First-principles data

PBE gives rock-salt YS a net magnetic moment μ of 0.00 μB per atom. r2SCAN gives YZrRh2 (Fm-3m) a net magnetic moment μ of 0.00 μB per atom.